Calculated properties

compound; space group; case; theory; relaxation volume of one Au interstitial [Å3]; Δμ_tot of the cell upon incorporation of a single Au atom [Bohr magnetons]
monoclinic Mg₂Sn₂As₃P; C2, no. 5; interstitial Au (Auᵢ); r2SCAN+rVV10; 32.9; 0.00